1. Np₃MnK₄S₈ in R3̄m: r2SCAN+rVV10 site-resolved magnetic moment (Mn) -4.48 Bohr magnetons, site-resolved magnetic moment (Np) 3.41 Bohr magnetons
2. In₂Sc₂La in P4/mbm: r2SCAN V/N 25 Å3/atom
3. Hf3Ni2Ir in Cmmm: r2SCAN average atomic basin volume of hafnium from Bader analysis 13.6 Å³, average atomic basin volume of nickel from Bader analysis 17.3 Å³, average atomic basin volume of iridium from Bader analysis 22.8 Å³
4. Zn₂Ca₅Sb in I4/mcm: r2SCAN dNN(Zn–Zn) 2.55 Å, Ca–Zn nearest-neighbor distance 3.15 Å, Ca–Sb nearest-neighbor distance 3.34 Å
5. PdRb₄O₄ in C2/m: r2SCAN Pd 4d partial density of states at the Fermi level per eV per Pd atom 0.68, O 2p partial density of states at the Fermi level per eV per O atom 0.41
6. TlNpVO6 in C2: r2SCAN+U site-resolved magnetic moment (Np) 0.81 Bohr magnetons
7. MnCuNaTe₂ in P3m1: r2SCAN+rVV10 enthalpy of formation -0.6 eV atom⁻¹
8. Dy₃WO₉B in P6₃: r2SCAN (remark: 4f levels left out) energy above the convex hull 9 meV per atom, calculated density 8.33 g cm⁻³, energy of formation including the spin-orbit interaction -3.344 eV atom⁻¹